formula & symmetry & method & result \\
\hline
IrAuIn$_{3}$ & P2, #3 & DFT (r2SCAN) & formation energy -0.2 eV/atom \\
PrPdIn & P-62m, #189 & DFT (r2SCAN) & mean Bader basin volume (Pr) 21.5 Å³; mean Bader basin volume (Pd) 25.0 Å³; mean Bader basin volume (In) 24.3 Å³ \\